Crystal, Symmetry, Method, Result
VHgNaO4, "Cmcm, no. 63", r2SCAN+rVV10, atomic volume 14 Å³ per atom
I-WCu2S4, "I-42m, no. 121", r2SCAN+D4, atomic volume 21 Å³ per atom
NbIn2S2, "R3m, no. 160", r2SCAN+rVV10, photon-energy span of the optically clear window above the lowest-lying plasmon mode 0.00 eV; spectral width of the hyperbolic region 0.83 eV; C* value in CIELAB colour space 13; lightness index L* 76; redness (a*) 13; b* (yellowness/blueness) 4
NbVB4, Immm, PBEsol, theoretical energy band gap 0.0 eV